{"compound": "HgPbS₂", "space_group": "P-4m2, No. 115", "method": "MS1", "remark": "doubtful: the cell and its end members may not have kept one structure", "excess enthalpy over a mechanical mixture of F-43m HgS and F-43m PbS [meV per atom]": 29.93}
{"compound": "Hg₃PbS₄", "space_group": "P-43m, No. 215", "method": "DFT-r2SCAN", "remark": "doubtful: the cell and its end members may not have kept one structure", "excess enthalpy over a mechanical mixture of F-43m HgS and F-43m PbS [meV per atom]": 21.42}